DFT results

- M-type lutetium orthotantalate [C2/c, no. 15], (100) biaxial strain, ε = -1%: PET-OMat-S (machine-learned potential) strain energy per atom 2.462 meV atom⁻¹, half-trace of the in-plane stress tensor (compression negative) -3.398 GPa
- trigonal Pt₃Se₁₀SnZr [P3m1, no. 156], (0001) biaxial strain, ε = +0.8%: r2SCAN+rVV10+SOC average DOS within approximately ±0.4 eV of the Fermi level 0.158 states/eV per atom
- hexagonal titanium mononitride [P6₃/mmc, no. 194]: MACE-MPA-0 (machine-learned potential) ΔE relative to the WC-type structure -50.27 meV atom⁻¹
- alpha-Bi₂O₅Se [Aem2, no. 39], ε_biax = +4.5% in the (010) plane, all other strains zero: r2SCAN+D3(BJ) mean NN distance 1.928 Å, shortest Se–neighbor distance in the first coordination shell 1.702 Å, distance from selenium to the furthest atom in its first coordination sphere 1.721 Å
- trigonal FePt₃Rh₂ [P3m1, no. 156]: PBEsol+DMFT long-time d-shell moment in the paramagnet (maximum over sites) 2.456 Bohr magnetons, maximum instantaneous local moment of a d shell 2.751 Bohr magnetons
- tetragonal Lu₃NZn [P4/mmm, no. 123]: GGA-PBEsol average DOS within approximately ±0.2 eV of the Fermi level 0.929 states/eV per atom, G_Hill 54.07 GPa, VRH-averaged elastic modulus E 136.1 GPa, c11 161.5 GPa, c12 62.91 GPa, c13 63.13 GPa
- tetragonal BaGe₂Mn₂ [I4/mmm, no. 139], (001) biaxial strain, ε = -2%: r2SCAN meta-GGA computed VBM–CBM gap 0.00 eV
- orthorhombic GeMoV₂ [Ama2, no. 40]: PET-OMat-S (machine-learned potential) (remark: without LO-TO splitting) top zone-centre optical mode 271 cm-1
- monoclinic CH₇N₇O₄ [Pc, no. 7]: rVV10 (remark: doubtful: the cell isn't fully relaxed) computed VBM–CBM gap 2.05 eV
- trigonal IO₆SrTl [P312, no. 149], uniaxial strain ∥ [1-100]: -1%: LAK computed minimum vertical band gap 2.462 eV
- NbW2Mo8 [C2/m]: r2SCAN meta-GGA shortest Nb–neighbor distance in the first coordination shell 2.759 Å, distance from niobium to the furthest atom in its first coordination sphere 2.772 Å
- rhombohedral ordered In₀.₇₅Ga₀.₂₅Te₀.₂₅Se₀.₇₅ [R3m, no. 160]: PBEsol+D3(BJ) (remark: doubtful: it includes the strain energy of another functional's geometry) ΔEf -0.37 eV/atom
- Li8TeSe3O16 [P2]: r2SCAN meta-GGA (remark: doubtful) directional harmonic mean hole mass ⟨1/mh*⟩⁻¹ 3.444 m_0
- trigonal AlB₂NSb₂ [P3m1, no. 156]: GGA-PBEsol ΔEf 0.03 eV/atom
- tetragonal BiIrNiSbSr [P4/nmm, no. 129]: r2SCAN meta-GGA reflectivity at 589 nm 44.24 %, n(589 nm) 2.231, optical extinction coefficient at a wavelength of 589 nm 2.359, n(193 nm) 1.846, optical extinction coefficient at a wavelength of 193 nm 2.015
- BaCu2TiS4 [I222], at 4.5 GPa: HSE06 hybrid DFT computed minimum vertical band gap 1.335 eV, directional harmonic mean hole mass ⟨1/mh*⟩⁻¹ 0.394 m_0